Calculations on a defect pair of Sn incorporated on the Zn sublattice and Ag incorporated on the Zn sublattice in zincite (ZnO) (charge +2, spin 1/2, about C1 symmetry, nucleus: Zn with 4 O at 1.96 to 1.98 Å, 3.47 Å from the atom with the most spin) with DD-PBE0 on HSE06 geometries (remark: the sign means little, as η is near 1) yield a ⁶⁷Zn quadrupolar coupling constant CQ of 2.06 MHz.